DFT results

In1 Pt4 Sc3 (R-3m, rhombohedral), neutral Sc antisite on the In site, 32-atom host supercell
functional: HSE06
density of electronic states g(E) within roughly 0.4 eV on either side of the Fermi level: 0.423 states/eV per atom

Mg3SSe2 (Immm), (100) surface, 7.6 Å film
functional: HSE06
γ_surf: 0.75 J/m²

A-type Y2O3 (P-3m1), Ta substituting for Y, 1 in 18
functional: r2SCAN
energy of substitution: 5.54 eV

Au1 In4 Ni1 (P4/mmm, tetragonal)
functional: AM05
remark: doubtful: it includes the strain energy of another functional's geometry
E_f: -0.12 eV per atom

(100)-oriented La2 Sb1 surface (I4/mmm, tetragonal), slab thickness = 6.9 Å
functional: PBEsol
density of electronic states g(E) within roughly 0.2 eV on either side of the Fermi level: 1.506 states/eV per atom

(100)-oriented Au2 Sr1 Zn2 surface (I4/mmm, tetragonal), slab thickness = 6.3 Å
functional: PBEsol+D3(BJ)
remark: doubtful
density of electronic states g(E) within roughly 0.2 eV on either side of the Fermi level: 0.382 states/eV per atom

B6 Nb1 V2 (R-3m, rhombohedral)
functional: SevenNet-l3i5 (machine-learned potential)
E_f: -0.70 eV per atom

Au1 In2 Na3 (Fd-3m, cubic), neutral vacancy on the Au sublattice, 24-atom cell, chemical potentials of the pure elements
functional: PET-OMat-S (machine-learned potential)
E_form: 1.12 eV

(100)-oriented ordered Ga0.2Al0.8As0.8Sb0.2 surface (I-4m2, tetragonal), slab thickness = 6.1 Å
functional: HSE06
ionization potential: 5.30 eV

Cs3 I5 Mn1 (I4/mcm, tetragonal), neutral native I interstitial, 36-atom host supercell
functional: HSE06
calculated widest DOS gap near the Fermi level E_F: 2.766 eV
calculated energy gap between occupied and unoccupied states: 1.115 eV
total spin magnetic moment of the cell: 19 μ_B
maximum atom-resolved spin moment: 4.592 μ_B

Nb4B7C (P-6m2)
functional: LDA
density of electronic states g(E) within roughly 0.4 eV on either side of the Fermi level: 0.210 states/eV per atom

Ag1 Sc6 Zr2, (10-10)-oriented film, thickness ≈ 15 Å, indices referred to the ordered cell, Y substituted for the outermost Sc
functional: r2SCAN
density of electronic states g(E) within roughly 0.2 eV on either side of the Fermi level: 1.272 states/eV per atom

Ni7 Pd3 (C2/m, monoclinic)
functional: PBEsol
density of electronic states g(E) within roughly 0.2 eV on either side of the Fermi level: 1.640 states/eV per atom
degree of spin polarisation around E_F: -79.05 %
maximum atom-resolved spin moment: 0.749 μ_B

P2 Ru1 Sc6 (P-62m, hexagonal)
functional: HSEsol+SOC
calculated band gap: 0.00 eV

Bi2 Ca1 Rh1 (P4/nmm, tetragonal)
functional: PBEsol
density of electronic states g(E) within roughly 0.2 eV on either side of the Fermi level: 0.681 states/eV per atom
Hill-averaged shear modulus G_H: 24.47 GPa
VRH Young's modulus: 63.71 GPa
second-order elastic constant C11: 93.11 GPa
second-order elastic constant C12: 49.81 GPa
second-order elastic constant C13: 32.00 GPa

strontium hydride fluoride (SrHF) (P4/nmm, tetragonal), (100)-oriented surface, slab thickness = 14.3 Å
functional: LDA
electron affinity χ: 1.42 eV

B1 Mg2 Ni3 (R-3m, rhombohedral), Au incorporated on the Ni sublattice, on 1 of 12 sublattice sites
functional: MACE-MPA-0 (machine-learned potential)
energy of substitution: 0.26 eV

ordered Ag2Te0.5Se2.5 (I4/m, tetragonal), S incorporated on the Se sublattice (next to 5 Ag and 1 Te), on 1 of 15 sublattice sites
functional: PBEsol
density of electronic states g(E) within roughly 0.4 eV on either side of the Fermi level: 0.441 states/eV per atom

Cr2 Ni1 S4 (Fd-3m, cubic), neutral vacancy on the S sublattice, 28-atom host supercell
functional: r2SCAN
remark: doubtful
density of electronic states g(E) within roughly 0.4 eV on either side of the Fermi level: 0.417 states/eV per atom
degree of spin polarisation around E_F: 88.87 %
total spin magnetic moment of the cell: 18.01 μ_B
maximum atom-resolved spin moment: 2.976 μ_B

Pt3 V1 (Pm-3m, cubic), Fe incorporated on the Pt sublattice, on 1 of 24 sublattice sites
functional: PBEsol
remark: doubtful
energy of substitution: 0.04 eV

(100)-oriented ordered Ga0.2Al0.8As0.4Sb0.6 surface (I-4m2, tetragonal), slab thickness = 6.3 Å
functional: HSE06
ionization potential: 5.25 eV

RhNi2Zn3 (P4/mmm), Pt substituting for Ni, 1 in 8
functional: HSE06
energy of substitution: -0.93 eV

B2 nickel monoaluminide (Pm-3m, cubic), Ta incorporated on the Ni sublattice, on 1 of 16 sublattice sites
functional: r2SCAN
lattice constant a: 2.894 Å
average bond length at the dopant site (8 nearest neighbors): 2.618 Å
change in average atomic volume: 3.223 %

In4Ga3P7 (R3m), As substituting for P (site 7 of 7), 1 in 21
functional: r2SCAN
energy of substitution: 0.11 eV